{"formula": "EtI adsorbed on amorphous SiO2 with 2.1 OSiMe3 and 2.1 OH per nm²", "case": "coverage 0.69 per nm², intact", "xc": "RPBE-D3//r²SCAN+rVV10", "remark": "not checked against measurements; distant slab atoms move, so it may depend on the cell's size; one small patch, and a learned potential made the glass; the surface is metastable, as it has a lower form", "adsorption energy, defined as E(adsorbate/surface) − E(surface) − E(free adsorbate) [eV]": -0.48}
{"formula": "GaMe2(OiPr) adsorbed on hydroxylated α-Al2O3(0001), with 15.3 bridging OH per nm²", "case": "coverage 0.73 per nm², intact", "xc": "r²SCAN+rVV10", "remark": "not checked against measurements; counts from the monomer, though the vapour can be largely dimers", "adsorption energy, defined as E(adsorbate/surface) − E(surface) − E(free adsorbate) [eV]": -1.82}